Calculated properties

According to OFR2, Ta at the Nb position (Ta(Nb)) (5-fold site) in Hf2Nb2CN2 [Imm2] (25% Ta doping) has a density of states within about 0.4 eV of the Fermi level of 0.410 states/eV per atom.

At the DFT (r2SCAN) level, a (10-10)-oriented slab of Zr3C2N (≈8-Å-thick layer, film plane {211} in the underlying cubic frame, outermost C exchanged for B) shows a density of states within about 0.2 eV of the Fermi level of 0.510 states/eV per atom.